crystal  space group  system  theory  remark  result
(11-20) hexagonal HfTiN2 surface  P63/mmc  film 7.7 angstroms in thickness  HSE06  -  DOS within ~0.2 eV of EF 0.250 states/eV per atom
(10-10) C14 Nb2Ni3Si surface  -  film 8.3 angstroms in thickness  vdW-DF3-opt2  -  workfunction 4.41 eV
monoclinic K2Cd2F2Br3Cl  Pm  -  PBEsol  -  effective mass of electrons 0.42 m0
triclinic Hf4NbMoC5N  P1  -  AM05  doubtful: it includes the strain energy of another functional's geometry  alloy formation enthalpy from the Amm2 parent compounds Hf4NbMoN6 and Hf4NbMoC6 2.254 meV/atom
rhombohedral SrAuAg2  R3m  palladium at the silver position (Pd_Ag) (10-fold site), 1/16 substitution  PET-OMat-S (machine-learned potential)  -  energy of substitution -0.40 eV
TaW2Mo  Immm  neutral W-on-Ta antisite, 36-atom cell  PBEsol  -  DOS within ~0.4 eV of EF 0.431 states/eV per atom
URhAl  P-62m  Ru substituting for Rh (next to 6 Al and 3 U), 11.1% Ru  mBEEF  -  DOS within ~0.4 eV of EF 1.507 states/eV per atom; spin polarisation near the Fermi level 54.54 %; net spin magnetic moment per cell 19.4 Bohr magnetons; maximum site-projected spin moment 2.107 Bohr magnetons
monoclinic Ga4AsSb3  Cm  neutral antimony self-interstitial (Sb_i), 32-atom simulation cell, with respect to the elemental phases  PBEsol  doubtful  E_form 2.68 eV
(0001) rhombohedral Nb2Co3Zn2 surface  R-3m  film 6.3 angstroms in thickness  PBEsol  -  surface energy σ 1.25 J m-2
Zr2ScIr6Co3  C2/m  -  r²SCAN  -  crystallographic density Dx 14.41 g/cc; avg. NN distance rNN 2.728 Å; lattice parameter a 9.370 Å; b 5.663 Å; unit-cell edge length c 6.779 Å; conventional unit cell angle β 93.79 deg
orthorhombic Hf2ZrIrAu2Al3  Amm2  -  vdW-DF-C09  -  DOS within ~0.4 eV of EF 0.565 states/eV per atom
wolframite-type InVO4  P2/c  rhenium at the indium position (Re_In), 1/4 substitution  sX-LDA  doubtful  calculated largest energy gap near the Fermi level 0.983 eV
Sc3RuPt2  P4/mmm  -  LDA  -  DOS within ~0.4 eV of EF 0.467 states/eV per atom
NbV2Ga2  P4/mbm  Ti substituting for V, 1 in 12  PBEsol  -  DOS within ~0.4 eV of EF 0.617 states/eV per atom
monoclinic Zr3MoRu2Si3  Cm  niobium at the zirconium position (Nb_Zr) (site 1 of 2), 1/9 substitution  PBEsol  -  energy of substitution 0.66 eV
tetragonal Ti2Pt12ZnGa  I4/mmm  -  r²SCAN  -  cell volume per atom 15.0 A^3/atom
alpha-UO3  P-3m1  neutral interstitial hydrogen (H_i), supercell size: 36 atoms, chemical potential limit: O-rich  PBEsol  -  E_form -0.45 eV
(010) monoclinic PdAuBi4 surface  P21/c  film 10.2 angstroms in thickness  r²SCAN+SOC  -  calculated E_gap 0.00 eV
V5Cu  Cmmm  (010) surface, 6.0 Å film  BEEF-vdW  -  workfunction 4.91 eV
Pt4Cu5Ge  P-1  neutral Pt vacancy (next to 8 Cu, 1 Ge and 3 Pt), 30-atom cell, from the pure elements  PET-OMat-S (machine-learned potential)  -  E_form 1.51 eV
cubic ZrMnCu4  F-43m  -  HSEsol  -  calculated E_gap 0.00 eV
rhombohedral SrSnS3  R-3  antimony at the tin position (Sb_Sn), 1/6 substitution  LDA  doubtful: the moment doesn't fit the electron count, so bands are partly filled on this k-mesh  net spin magnetic moment per cell 0.793 Bohr magnetons; maximum site-projected spin moment 0.106 Bohr magnetons
Cs2Sr2PAs  P4mm  neutral Sr vacancy, 24-atom cell, from the pure elements  HSE06  doubtful: it includes the strain energy of another functional's geometry  E_form 4.21 eV
tetragonal RuPt9Pd2  P4/mmm  gold at the platinum position (Au_Pt) (site 1 of 4), 1/18 substitution  r²SCAN  -  energy of substitution 0.66 eV
CaMgAgGa  F-43m  (110) surface, 4.9 Å film  PBEsol  -  surface energy σ 0.70 J m-2
triclinic MgPb2SnSe4  P-1  neutral selenium-site vacancy (V_Se) (next to 1 Mg, 3 Pb and 2 Sn), 32-atom simulation cell, with respect to the elemental phases  HSE06  -  E_form 2.43 eV
(001) cubic AgS2 surface  Pa-3  film 15.3 angstroms in thickness  PBEsol  -  workfunction 5.17 eV
Pb4SnSTe4  Cm  -  PBEsol  -  formation energy -0.38 eV/atom
monoclinic NaCu2H2Se2O10  C2/m  neutral oxygen-site vacancy (V_O) (site 2 of 4), 34-atom simulation cell, with respect to the elemental phases  PBEsol  -  E_form 0.01 eV
cubic ScZr3S  Pm-3m  -  AM05  -  cell volume per atom 22.5 A^3/atom
(11-20) trigonal MgZn3Se3Te surface  P3m1  film 10.3 angstroms in thickness  r²SCAN  -  calculated smallest direct gap 2.199 eV
tetragonal RhPtAg  P4/nmm  -  r²SCAN  -  DOS within ~0.4 eV of EF 0.899 states/eV per atom